{"compound": "(111) surface of TiN with a full oxygen overlayer where the next nitrogen layer would lie and hydrogen on every third oxygen atom", "system": "surface Ti atom (bonded to 6 N; 3.6 Å below the surface's top heavy atom; one of 12 alike)", "method": "PBEsol ΔSCF on r2SCAN+rVV10 geometries", "remark": "its lab check passed, but had no case like this; an idealized termination; its calibration, in a metal, may not carry over", "Fermi-referenced Ti 2p3/2 XPS binding energy calibrated to a single measured peak [eV]": 454.66}
{"compound": "clean (001)-oriented C54 TiSi2 surface", "system": "surface Ti atom (bonded to 8 Si, and to N of the adsorbate; 0.1 Å above the adsorbate-free surface's top heavy atom; one of 2 alike) beside intact adsorbed Hf(NMe2)4, coverage 0.64 per nm²", "method": "RPBE ΔSCF on r2SCAN+rVV10 geometries", "remark": "its lab check passed, but had no case like this; the thin slab distorts; the surface is metastable, as it has a lower form; its calibration, in a metal, may not carry over", "Fermi-referenced Ti 2p3/2 XPS binding energy calibrated to a single measured peak [eV]": 454.16}